Simulation summary

a free-standing (001) film of 6 cation layers cut from polar orthorhombic (Pca21) ZrO2, polar axis c, 1×2 cell, with 2 × (OH⁻ added on the positive face and H⁺ added on the negative face), doped with 1 Al for Zr and 1 interstitial H per 53 Å² cell, dopants in the outermost cation layer at the polarization's positive face by r²SCAN on r²SCAN+rVV10 geometries (remark: the same calculation in r2SCAN+rVV10 missed its lab check) -> E$_{seg}$ (referenced to the film center, negative if favorable) -1.369 eV per Al
unsupported (100) nanosheet comprising 6 cationic layers of orthorhombic Pca21-HfO$_2$, polar axis c, 1×2 cell, bare, doped with 1 Al for Hf and 1 interstitial H per 51 Å² cell, dopants in the outermost cation layer by LDA on r²SCAN+rVV10 geometries (remark: the same calculation in r2SCAN+rVV10 missed its lab check; the doped film is only metastable; the doped film is only metastable with the dopants in the middle) -> E$_{seg}$ (referenced to the film center, negative if favorable) -1.630 eV per Al